First-principles data

Within r2SCAN+SOC, a Si substitutional on Ge (4-fold site) in Ca2Pd4SnGe3 (P-4m2, No. 115) (site fraction 1/12) is found to have a mean density of states in a window of roughly ±0.4 eV centred on EF of 0.456 states/eV per atom. Within r²SCAN, a neutral Ti vacancy (site 1 of 3) in Ti5C3P2 (R-3m) (40-atom cell) is found to have a mean density of states in a window of roughly ±0.4 eV centred on EF of 0.389 states/eV per atom. An Ag substitutional on Rh in ScHfIrRh (F-43m, No. 216) (site fraction 1/8) was studied in r2SCAN+rVV10, where its mean density of states in a window of roughly ±0.4 eV centred on EF equals 0.569 states/eV per atom. Within HSE, Pd3PtCu4 (Im-3m, No. 229) (remark: doubtful: the average over energy may be far from the value at the Fermi level itself, and can even change the other way) is found to have a mean density of states in a window of roughly ±0.4 eV centred on EF of 0.615 states/eV per atom. La2Pd4Al3Si (P-4m2, No. 115) was studied in r²SCAN, where its mean density of states in a window of roughly ±0.4 eV centred on EF equals 0.576 states/eV per atom. Within LAK, a neutral Al antisite on the Mo site in TiNbMoAl5 (P4/mmm, No. 123) (simulation box of 32 atoms) is found to have a mean density of states in a window of roughly ±0.4 eV centred on EF of 0.432 states/eV per atom. A neutral In vacancy in La3RhPt2In3 (P31m) (27-atom cell) was studied in GGA-PBEsol, where its mean density of states in a window of roughly ±0.4 eV centred on EF equals 0.723 states/eV per atom. CrRhPtPd (P4mm) was studied in GGA-PBEsol, where its mean density of states in a window of roughly ±0.4 eV centred on EF equals 0.974 states/eV per atom and its largest local magnetic moment (spin contribution) equals 1.530 Bohr magnetons.